tin monoxide (SnO) [Pmn21] / SevenNet-0 (machine-learned potential) (remark: doubtful: it includes the strain energy of another functional's geometry) / relative energy E_rel (reference: Cmce structure): -36.19 meV/atom